Calculated properties

Ru6 Si5 Ti1 [No. 65] by DFT (PBEsol) (remark: without LO-TO splitting) → highest optical phonon frequency at Γ 460 cm^-1
Ag3 Si1 Te4 [No. 121] by DFT (PBEsol) (remark: without LO-TO splitting) → highest optical phonon frequency at Γ 325 cm^-1
Cd1 Cs1 Li1 O2 [No. 2] by DFT (PBEsol) (remark: doubtful: it relaxed to a cell whose proportions differ from the given one's by over 8%; without LO-TO splitting) → highest optical phonon frequency at Γ 489 cm^-1
TiCuB [Cmcm] by DFT (PBEsol) (remark: without LO-TO splitting) → highest optical phonon frequency at Γ 876 cm^-1
ZrNb4Mn5 [P4/mmm] by DFT (PBEsol) (remark: without LO-TO splitting) → highest optical phonon frequency at Γ 301 cm^-1
RbBeF3 [P212121] by SevenNet-0 (machine-learned potential) (remark: without LO-TO splitting) → highest optical phonon frequency at Γ 898 cm^-1
Cu2 Ge1 Sn1 Y2 [No. 156] by MACE-MPA-0 (machine-learned potential) (remark: without LO-TO splitting) → highest optical phonon frequency at Γ 198 cm^-1
Ge1 Mn1 Rh1 Ti1 [No. 216] by DFT (PBEsol) (remark: without LO-TO splitting) → highest optical phonon frequency at Γ 261 cm^-1
As3 Ga3 In2 Sb2 [No. 44] by PET-OMat-S+D3(BJ) (machine-learned potential) (remark: without LO-TO splitting) → highest optical phonon frequency at Γ 248 cm^-1
La6RhCo [R-3] by DFT (PBEsol) (remark: without LO-TO splitting) → highest optical phonon frequency at Γ 141 cm^-1
Cs2SeF4Cl2 [I4/m] by DFT (PBEsol) (remark: without LO-TO splitting) → highest optical phonon frequency at Γ 487 cm^-1
Nb2V2CN3 [P3m1] by SevenNet-l3i5 (machine-learned potential) (remark: without LO-TO splitting) → highest optical phonon frequency at Γ 853 cm^-1
Rb3CoH6 [Fm-3m] by MACE-MPA-0 (machine-learned potential) (remark: without LO-TO splitting) → highest optical phonon frequency at Γ 1823 cm^-1
V4CrIr5 [P4/mmm] by PET-OMat-S (machine-learned potential) (remark: without LO-TO splitting) → highest optical phonon frequency at Γ 297 cm^-1
Ca5 O6 Sr1 [No. 12] by rigid-ion Morse (force field) (remark: without LO-TO splitting) → highest optical phonon frequency at Γ 545 cm^-1
Ir1 La1 Sb1 [No. 189] by DFT (PBEsol) (remark: without LO-TO splitting) → highest optical phonon frequency at Γ 173 cm^-1